Computed values

## Pb₃Se₂Te [Immm], -0.8% uniaxial strain along [010]
DFT-PBE results
volume: 32 Å³ per atom

## Ti₂NbCN₂ [P3̄m1], -3% biaxial strain in the (0001) plane
DFT-r2SCAN results
remark: doubtful: the k-mesh, or the interpolation on it, may be too coarse
density of states within about 0.2 eV of the Fermi level: 0.360 states/eV per atom

## ordered SrZr₀.₅Hf₀.₅O₃ [Amm2], started as Amm2
MACE-MPA-0 (machine-learned potential) results
formation energy: -3.4 eV per atom

## Er₄NiBiSb₈ [C2/m]
DFT-PBE results
volume: 26 Å³ per atom